| formula | symmetry | method | remark | energy relative to the P21/c structure [meV/atom] |
|---|---|---|---|---|
| orthorhombic ZrSe$_2$ | Pca2$_1$ | r2SCAN+rVV10 | doubtful: it includes the strain energy of another functional's geometry | 37.42 |
| tetragonal HfO$_2$ | P4$_2$/nmc | DFT-LDA | doubtful: it includes the strain energy of another functional's geometry | 30.65 |
| ReO3-type WO$_3$ | - | DFT (PBEsol) | doubtful: it includes the strain energy of another functional's geometry | 21.98 |